Simulation summary

formula  symmetry  case  functional  remark  result
ZrMoSiGe  Pmmm  at 12 GPa  rSCAN  -  density of electronic states g(E) within roughly 0.2 eV on either side of the Fermi level 0.489 states/eV per atom; mean magnitude of the group velocity on the Fermi surface 6.036 10⁵ m/s
Y2O2Se (yttrium oxyselenide)  P-3m1  -2% uniaxial strain along [0001]  PBEsol  -  volume per atom 17 Å3/atom
Ho2Pr2Co2As5 (holmium praseodymium cobalt arsenide)  P-3m1  -  PBE  -  volume per atom 22 Å3/atom
thortveitite-type indium germanate  -  -1.5% biaxial strain in the (001) plane  PBEsol  -  strain energy per atom 3.565 meV/atom; average in-plane stress (σ_xx + σ_yy)/2 (tensile > 0) -2.778 GPa
Y2MnCoO6 (yttrium manganese cobalt oxide)  P-6m2  -2% biaxial strain in the (11-20) plane  r2SCAN  not the ground state  calculated VBM–CBM gap 0.0 eV
Ga4 S1 Se7 Tl4  Pm  -  r2SCAN+rVV10  -  volume per atom 27 Å3/atom
Al1 C1 Nb1 Si1  P-3m1  -  PBEsol  -  ΔH_f -0.1 eV atom⁻¹
MgZn4S5  R3m  -1.5% biaxial strain in the (0001) plane  PBE  -  low-frequency dielectric constant 9